First-principles data

| Formula | Symmetry | Method | Result |
|---|---|---|---|
| Ta3RuCd2 | P4/mmm | PET-OMat-S (machine-learned potential) | enthalpy of formation 0.1 eV per atom |
| BeCdHgS3 | Cm | HISS | calculated smallest direct gap 2.522 eV |
| Ga4NP2Sb | Pmm2 | PBEsol | enthalpy of formation -0.1 eV per atom |
| La2Ir3Ge | R-3m | r2SCAN | volumetric mass density 13.41 g cm⁻³; mean nearest-neighbor separation 2.759 angstrom; unit-cell edge length a 5.692 angstrom; cell length c 12.27 angstrom; ⟨d⟩ from the Ir site to its 12 NNs 2.970 angstrom |